Computed values

Task: estimate the r²SCAN+rVV10 result for a surface Si atom (bonded to 4 O, and to O of the adsorbate; 1.5 Å below the adsorbate-free surface's top heavy atom) beside intact adsorbed acetic acid on dried amorphous SiO2, with strained, exposed Si and 1.4 free OH per nm² (coverage 0.69 per nm²) (remark: one small patch, and a learned potential made the glass; the surface is metastable, as it has a lower form; at best metastable, as a reacted form is lower).
Answer: shortest bond length Si-O 1.68 Å, longest bond length Si-O 1.88 Å and bond length Si-O (to the adsorbate) 1.79 Å